{"formula": "cobalt nickel silicide Co3NiSi8", "sg": "Pm-3m, No. 221", "case": "neutral vacancy on the Si sublattice (V_Si)", "xc": "r2SCAN with the RPA's correction", "energy of a vacancy of the most electronegative element with the RPA's correction [eV]": 2.07}